monoclinic CsBi(CO3)2 (space group C2/c) by DFT-r2SCAN -> mean Bader charge (Cs) 0.91 e, mean Bader charge (Bi) 2.12 e, mean Bader charge (C) 2.32 e, mean Bader charge (O) -1.28 e
monoclinic SrPb2OsO6 (space group P21/c) by DFT-r2SCAN -> states at Fermi level with spin-orbit coupling 0.23 per eV per atom
orthorhombic Cs5SbS4Br2 (space group Amm2) by r2SCAN+rVV10 shifted to the HSE06 gap -> onset of direct absorption at 1 per μm 3.71 eV, calculated onset above band gap 0.13 eV, onset of direct absorption at 10 per μm 4.14 eV, direct absorption at 589 nm 0.00 per μm, efficiency of an ideal solar cell 0.5 μm thick by direct absorption 0.6 %
Zn5Al4 (space group I4/mmm) by DFT-r2SCAN -> interband ε2 (0.5 eV) 116, interband ε2 (0.75 eV) 28, interband ε2 (1 eV) 11, interband ε2 (1.25 eV) 6.6, interband ε2 (1.5 eV) 5.5, interband ε2 (2 eV) 27
cubic BaTaF7 (space group Pa-3) by DFT-r2SCAN -> electron density of states mass 26 m_e, effective density of conduction states at 300 K 3.4e+21 per cm³, distance to the next conduction band 0.00 eV, hole density of states mass 49 m_e, effective density of valence states at 300 K 8.5e+21 per cm³, distance to the next valence band 0.00 eV
tetragonal Zr4Ru5In (space group P4/mmm) by DFT-r2SCAN -> states at the Fermi level 0.22 per eV per atom
tetragonal SrPt4Ga2 (space group P42/mnm) by DFT-r2SCAN -> colour CIELAB (L*) 79, colour CIELAB (a*) -2, colour CIELAB (b*) 1, colour CIELAB (C*) 2
Mo2N (space group I41/amd) by DFT-r2SCAN (remark: metallic, and in good metals electrons carry most of the heat) -> bulk over shear modulus 3.47, longitudinal sound speed 6.82 km/s, transverse sound speed 3.11 km/s, mean sound speed 3.51 km/s, Debye temperature 457 K, minimum lattice thermal conductivity 1.4 W/(m K)
trigonal Ca2PdZn6 (space group P-3m1) by DFT-r2SCAN -> permittivity at 633 nm (ε1) -21, permittivity at 633 nm (ε2) 16
orthorhombic MnFeGa (space group Pnma) by DFT-r2SCAN -> site moments (Mn) 3.38 μB, site moments (Fe) 2.63 μB, site moments (Ga) -0.13 μB
rhombohedral LiRhF6 (space group R-3) by DFT-r2SCAN -> elastic constant (C11) 39.7 GPa, elastic constant (C12) 1.7 GPa, elastic constant (C13) 17.2 GPa, elastic constant (C33) 61.6 GPa, elastic constant (C44) 22.3 GPa, elastic constant (C14) -6.5 GPa
monoclinic Ac2Mn2S5 (space group C2/m) by DFT-r2SCAN -> hole mass (at 20° from [10−1]) 0.97 m_e, hole mass (at 9° from [101]) 1.9 m_e, hole mass (along b) 4.2 m_e